First-principles data

formula & space group & case & functional & result \\
\hline
Ba3 Fe2 In1 O9 & P-3m1, trigonal & - & hybrid DFT (HSE06) & maximum magnitude of the atomic-sphere moment μ(Fe) 3.37 μB \\
C3 La3 W1 & Cmcm, orthorhombic & - & DFT (r2SCAN) & abs. cross section per particle volume (small sphere in water, 400–700 nm) 14 μm²/μm³; abs. cross section per particle volume (small sphere in water, 700–1350 nm) 5.7 μm²/μm³ \\
Ga1 La1 O1 Se2 & Pca21, orthorhombic & - & DFT (r2SCAN) & elastic tensor component C11 110 GPa; elastic tensor component C12 38.0 GPa; elastic tensor component C13 20.1 GPa; elastic tensor component C22 80.9 GPa; elastic tensor component C23 36.7 GPa; elastic tensor component C33 127 GPa \\
Ac3AgHg2 & Cmmm & - & DFT (r2SCAN) & density of states at the Fermi level 0.83 per eV per atom \\
C2 Sb1 Si1 Zr4 & P-6m2, hexagonal & - & DFT (r2SCAN) & ΔEf -0.86 eV per atom \\
Cl6 Li1 Re1 Tl1 & P-31c, trigonal & - & r²SCAN+rVV10 & electron density-of-states effective mass 9.0 m_e; effective density of states at the conduction band edge at 300 K 6.8e+20 cm⁻³; ΔE to next CB (same spin) 0.00 eV; hole eff. mass 3.9 m_e; density-of-states mass md* for holes 3.4 m_e; effective density of states for holes at T = 300 K 1.5e+20 cm⁻³ \\
Ce1 Cs2 Li2 O4 & C2/m, monoclinic & - & DFT (r2SCAN) & Bader volume averaged over Cs sites 30.4 Å^3; Bader volume averaged over Li sites 3.0 Å^3; Bader volume averaged over Ce sites 16.1 Å^3; Bader volume averaged over O sites 16.9 Å^3 \\
Cu3 P1 S1 Se3 & Cm, monoclinic & - & r²SCAN + spin-orbit coupling & valence-band split-off energy 0.098 eV; spin-orbit-induced spin splitting in the valence band 9 meV; linear-in-k valence-band spin-splitting parameter 0.29 eV Å; energy separation of the spin-split conduction bands 1 meV; spin-splitting parameter α of the conduction band 0.14 eV Å \\
S4 Ti3 & P63/m, hexagonal & - & DFT (r2SCAN) & imaginary dielectric function ε2 (interband only) at 0.5 eV 38; imaginary dielectric function ε2 (interband only) at 0.75 eV 32; imaginary dielectric function ε2 (interband only) at 1 eV 33; imaginary dielectric function ε2 (interband only) at 1.25 eV 19; imaginary dielectric function ε2 (interband only) at 1.5 eV 9.9; imaginary dielectric function ε2 (interband only) at 2 eV 8.9 \\
Au4 Ba3 Zn2 & C2/m, monoclinic & - & DFT (r2SCAN) & mean Bader charge on barium atoms 1.31 e; mean Bader charge on gold atoms -0.98 e; mean Bader charge on zinc atoms -0.01 e \\
O6 Rb1 Sc1 Ti2 & C2/c, monoclinic & - & DFT (r2SCAN) & non-SOC r2SCAN band gap 3.73 eV \\
FrAmCl3 & I4/mcm & - & r²SCAN+rVV10 & Bader volume averaged over Fr sites 45.0 Å^3; Bader volume averaged over Am sites 22.8 Å^3; Bader volume averaged over Cl sites 35.1 Å^3 \\
Ac1 Be1 Ir1 N1 & P4/nmm, tetragonal & - & DFT (r2SCAN) & mean Bader charge on actinium atoms 1.96 e; mean Bader charge on iridium atoms -1.50 e; mean Bader charge on beryllium atoms 1.61 e; mean Bader charge on nitrogen atoms -2.08 e \\
Ag1 La1 Mg1 Sn2 & I-4m2, tetragonal & 119Sn nuclear gamma resonance (NGR) spectrum & DFT (r2SCAN) & isomer shift (IS) at the Sn site relative to CaSnO3 or SnO2 1.85 mm/s; quadrupolar splitting for Sn -1.28 mm/s; electric field gradient Vzz at Sn 14.6 ×10²¹ V/m²; (Vxx − Vyy)/Vzz at the Sn site 0.57 \\
RbBiCo2Cl8 & R-3 & - & r²SCAN+U+rVV10 shifted to the HSE06 gap & direct absorption edge (α = 1 μm⁻¹) 4.11 eV; computed optical absorption onset relative to Eg 0.05 eV; direct absorption edge (α = 10 μm⁻¹) 4.47 eV; coefficient of direct absorption for 589 nm light 0.00 per μm; ideal solar cell efficiency for a 0.5 μm thick absorber with direct absorption only 0.0 % \\
C2 In1 Nb4 Ni1 & P-6m2, hexagonal & - & DFT (r2SCAN) & Re(ε) at 633 nm 5.0; ε2 at 633 nm 23 \\